Computed values

r2SCAN+D3(BJ) run on Li2SiF6 (P-31m) (remark: doubtful: it includes the strain energy of another functional's geometry) finished: formation energy = -3.39 eV per atom [measured: Li2SiF6 (P321): formation enthalpy = -688.9 kcal/mol, or -3.319 eV/atom (298 K)]
hybrid DFT (HSE06) run on monoclinic Cd6Se3STe2 (C2, #5) finished: formation energy = -0.70 eV per atom
RPA@r2SCAN run on CaCu5-type Pt5Sr finished: formation energy = -0.52 eV per atom
DFT (r2SCAN) run on Mn6AlGa2Si3 (Immm) (remark: doubtful) finished: formation energy = -0.21 eV per atom
DFT (LDA) run on tetragonal Al8NiNb2 (P4/mmm, #123) finished: formation energy = -0.33 eV per atom
mBEEF run on monoclinic ordered Cs0.75Rb1.25S (Pm, #6) finished: formation energy = -1.17 eV per atom
PET-OMat-S (machine-learned potential) run on monoclinic InAg3La2 (Cm, #8) finished: formation energy = -0.38 eV per atom
DFT (r2SCAN) run on orthorhombic SbAlNP (P2221, #17) finished: formation energy = -0.15 eV per atom